Computed values

According to MACE-MPA-0+D3(BJ) (machine-learned potential), InAlSe₃ (space group R32) has a bulk modulus of 70 GPa.